Task: estimate the DFT-r2SCAN result for RaTiGe3O9 (P-6c2).
Answer: number of electrons in occupied 3d states per Ti atom 1.9, barycentre of the filled part of the Ti 3d band referenced to the valence band edge E_v -2.97 eV, number of electrons in occupied 4s states per Ge atom 0.5, barycentre of the filled part of the Ge 4s band referenced to the valence band edge E_v -7.17 eV, number of electrons in occupied 4p states per Ge atom 1.0 and barycentre of the filled part of the Ge 4p band referenced to the valence band edge E_v -4.02 eV